* ErAl3(BO3)4 [R32]: r2SCAN0 (remark: 4f levels left out) calculated direct band gap 8.88 eV
* GeH4 (germanium tetrahydride) [No. 217]: r2SCAN+D4 calculated direct band gap 6.89 eV
* NaGe2N3 [Imm2]: DFT (r2SCAN) calculated direct band gap 1.83 eV
* Mn7O6F2 [Cm]: r2SCAN+U calculated direct band gap 0.69 eV